At the GGA-PBEsol level, InAl$_{2}$Sb$_{3}$ in No. 156 shows a Θ$_{D}$ (elastic) of 245.7 K.
At the r²SCAN level, Ti$_{5}$Ga$_{4}$ in No. 193 shows an a of 7.826 Å, a unit-cell parameter c of 5.399 Å, a volumetric mass density of 6.010 g/cc, a mean nearest-neighbour distance of 2.637 Å, a minimum distance from Ga to its nearest neighbors of 2.608 Å and a largest Ga–ligand distance in the first coordination shell of 2.799 Å. Measurements on Ti5Ga4 (P63/mcm) find a = 7.861, c = 5.452 Å (Ti5Ga4 type).